Formula  Symmetry  Case  Method  Remark  Result
ordered Ru2NiAl0.5In2.5  I4/mmm  -  PBEsol  -  lowest q = 0 optical phonon frequency ν_opt (minus sign if imaginary) 70.33 cm⁻¹
oxygen  P4_2/mnm  -  r2SCAN+D3(BJ)  -  lowest q = 0 optical phonon frequency ν_opt (minus sign if imaginary) -38.78 cm⁻¹
Sc2CdIn  Fm-3m  -  r2SCAN  -  lowest q = 0 optical phonon frequency ν_opt (minus sign if imaginary) 114.5 cm⁻¹
Sc2GeC  P6_3/mmc  -  MACE-MPA-0 (machine-learned potential)  -  lowest q = 0 optical phonon frequency ν_opt (minus sign if imaginary) 68.22 cm⁻¹
TiTaWMo  Cmm2  -  PET-OMat-S (machine-learned potential)  -  lowest q = 0 optical phonon frequency ν_opt (minus sign if imaginary) 76.35 cm⁻¹
InAl4Sb5  I-4m2  -  r2SCAN+D3(BJ)-ATM  -  lowest q = 0 optical phonon frequency ν_opt (minus sign if imaginary) 42.59 cm⁻¹; average electronic part of the relative permittivity 10.81; mean long-wavelength refractive index 3.288
WGe2  I4/mmm  +0.75% uniaxial strain along [100]  PET-OMAD-S (machine-learned potential)  -  lowest q = 0 optical phonon frequency ν_opt (minus sign if imaginary) 164.3 cm⁻¹
ordered Cd0.2Zn0.8Se  R3m  under biaxial strain of -1.5% in the (0001) plane  PET-MAD-S 1.6 (machine-learned potential)  -  lowest q = 0 optical phonon frequency ν_opt (minus sign if imaginary) 30.48 cm⁻¹
HP1-silicon disulfide  -  under uniaxial strain of +2.4% in the [010] direction, other dimensions fixed  PET-OMat-S+D3(BJ) (machine-learned potential)  -  lowest q = 0 optical phonon frequency ν_opt (minus sign if imaginary) 79.58 cm⁻¹
BaMg2O3  Immm  +1.6% biaxial strain in the (100) plane  PBEsol  -  lowest q = 0 optical phonon frequency ν_opt (minus sign if imaginary) 100.2 cm⁻¹; directionally averaged lattice thermal conductivity κL at 300 K 8.078 W/mK; orientation-averaged phonon thermal conductivity at 300 K for isotopically pure material 8.219 W/mK
hexagonal lanthanum oxide  -  +2% axial strain in the [1-100] direction  PBEsol  -  lowest q = 0 optical phonon frequency ν_opt (minus sign if imaginary) 103.0 cm⁻¹; directionally averaged lattice thermal conductivity κL at 300 K 3.411 W/mK; phonon thermal conductivity perpendicular to the c-axis at 300 K 3.505 W/mK; c-axis lattice thermal conductivity at 300 K 3.224 W/mK; orientation-averaged phonon thermal conductivity at 300 K for isotopically pure material 3.412 W/mK
Hf2TiCoV4Ge4  Amm2  -  PBEsol  -  lowest q = 0 optical phonon frequency ν_opt (minus sign if imaginary) -58.91 cm⁻¹
Co2FeAl  Fm-3m  -3% biaxial strain in the (001) plane  PBEsol  -  lowest q = 0 optical phonon frequency ν_opt (minus sign if imaginary) 240.8 cm⁻¹
Li2GaBO4  I-4  -  MACE-MPA-0 (machine-learned potential)  -  lowest q = 0 optical phonon frequency ν_opt (minus sign if imaginary) 247.4 cm⁻¹
RhAl3  Pmmn  -  PBEsol  -  lowest q = 0 optical phonon frequency ν_opt (minus sign if imaginary) 121.0 cm⁻¹; electron-phonon coupling strength λ 0.122; electronic MFP λe (T = 300 K) 24.74 nm
YPd2Al3  P6/mmm  -1.5% biaxial strain in the (10-10) plane  PET-OMat-S (machine-learned potential)  -  lowest q = 0 optical phonon frequency ν_opt (minus sign if imaginary) 95.26 cm⁻¹
ordered In0.75Al0.25N  R3m  -  MACE-MPA-0 (machine-learned potential)  -  lowest q = 0 optical phonon frequency ν_opt (minus sign if imaginary) 62.77 cm⁻¹
Au5Ag  P4/mmm  -  PBEsol  -  lowest q = 0 optical phonon frequency ν_opt (minus sign if imaginary) 39.13 cm⁻¹
As2OSeS  P1  -2.4% biaxial strain parallel to (010), zero out-of-plane strain  rVV10  -  lowest q = 0 optical phonon frequency ν_opt (minus sign if imaginary) 46.96 cm⁻¹
A15 trichromium silicide  -  under biaxial strain of -1.2% in the (110) plane  PBEsol  -  lowest q = 0 optical phonon frequency ν_opt (minus sign if imaginary) 220.7 cm⁻¹
Na2CdSTe  P3m1  shear strain of +1.12% between the [1-100] and [0001] directions  r2SCAN  -  lowest q = 0 optical phonon frequency ν_opt (minus sign if imaginary) 75.65 cm⁻¹
PdSe2Br6  P-1  at 4 GPa  HSE06+D3  -  lowest q = 0 optical phonon frequency ν_opt (minus sign if imaginary) 48.35 cm⁻¹
velikite (Cu2HgSnS4)  -  -0.8% axial strain in the [100] direction  MACE-MPA-0 (machine-learned potential)  -  lowest q = 0 optical phonon frequency ν_opt (minus sign if imaginary) 45.22 cm⁻¹
Y2AsO2  I4/mmm  -  SevenNet-l3i5 (machine-learned potential)  -  lowest q = 0 optical phonon frequency ν_opt (minus sign if imaginary) 57.46 cm⁻¹
Cu6AuAl  P-6m2  -  PET-OMAD-S (machine-learned potential)  -  lowest q = 0 optical phonon frequency ν_opt (minus sign if imaginary) 79.15 cm⁻¹
LaCu2SiAs  I4mm  -  PET-OMAD-S (machine-learned potential)  -  lowest q = 0 optical phonon frequency ν_opt (minus sign if imaginary) -40.50 cm⁻¹
Cd2OTe  I-42d  under biaxial strain of -1.5% in the (001) plane  r2SCAN  -  lowest q = 0 optical phonon frequency ν_opt (minus sign if imaginary) 40.38 cm⁻¹
1T-titanium disulfide  P-3m1  -2% axial strain in the [11-20] direction  GFN1-xTB (tight binding)  doubtful: it relaxed to a cell whose proportions differ from the given one's by over 8%  lowest q = 0 optical phonon frequency ν_opt (minus sign if imaginary) 228.6 cm⁻¹
Pb3MgS3Se  R3m  -  PBEsol  -  lowest q = 0 optical phonon frequency ν_opt (minus sign if imaginary) 40.77 cm⁻¹; directionally averaged lattice thermal conductivity κL at 300 K 0.975 W/mK; phonon thermal conductivity perpendicular to the c-axis at 300 K 0.946 W/mK; c-axis lattice thermal conductivity at 300 K 1.033 W/mK; orientation-averaged phonon thermal conductivity at 300 K for isotopically pure material 0.976 W/mK
SrAg4Sb2  R-3m  -  PBEsol  -  lowest q = 0 optical phonon frequency ν_opt (minus sign if imaginary) 44.22 cm⁻¹
kesterite CdAg2SnS4  -  -  PET-OMat-S (machine-learned potential)  -  lowest q = 0 optical phonon frequency ν_opt (minus sign if imaginary) 30.16 cm⁻¹
Sc2SnP  R-3m  -  HISS  -  lowest q = 0 optical phonon frequency ν_opt (minus sign if imaginary) 108.5 cm⁻¹